[r2SCAN+rVV10] Ta3W3Mo (R3m), V substituting for Mo, 1 in 4: density of states within about 0.4 eV of the Fermi energy = 0.635 states/eV per atom
[r2SCAN+SOC] SrAuZn2Ga (I4mm), neutral Ga interstitial, 25-atom cell, from the pure elements (remark: doubtful: it includes the strain energy of another functional's geometry): formation enthalpy = 1.5 eV
[PET-OMat-S (machine-learned potential)] calcium bismuth iodide (Ca2BiI) (R-3m, No. 166), neutral iodine monovacancy, 28-atom cell, from the pure elements: formation enthalpy = 3.4 eV
[PET-OMat-S (machine-learned potential)] Gd2Co2B3C (P1, No. 1): shear modulus (VRH average) = 57.21 GPa, Hill-averaged Young's modulus = 151.0 GPa, highest phonon frequency at q = 0 for the cell used in the calculation = 1124 1/cm, ΔE_mix vs. Cc GdCoC2 and Cc GdCoB2 = -10.34 meV/atom, Poisson's ratio (Voigt–Reuss–Hill average) = 0.320, speed of sound (longitudinal, polycrystalline) = 5.420 km/s
[HSE06 hybrid DFT] lead tin sulfide (Pb5Sn3S8) (Pmm2, No. 25), neutral tin-on-lead antisite defect (site 1 of 4), 32-atom cell (remark: doubtful: the cells may differ in a second way, such as a distortion that only some of them made, so their differences needn't come from the stated change): calculated largest Eg near the Fermi energy = 0.456 eV, calculated occupied-unoccupied gap = 0.456 eV
[r2SCAN+D4] Mg2CdS2Se (Cmc21, No. 36), (100) face, 18.5 Å film: calculated band gap = 3.1 eV
[r2SCAN+D3(BJ)] Mg6LaSc intermetallic (P4/mmm, No. 123), neutral scandium-on-magnesium antisite defect (next to 2 La, 10 Mg and 2 Sc), 32-atom cell: density of states within about 0.4 eV of the Fermi energy = 0.577 states/eV per atom
[r2SCAN meta-GGA] hafnium tungsten oxide (HfWO4) (P4/nmm, No. 129), (100) face, 5.3 Å film: average nearest-neighbor distance ⟨dNN⟩ = 2.052 Å, film thickness t from the outermost nuclear positions = 3.738 Å, separation of the closest pair of atoms = 2.005 Å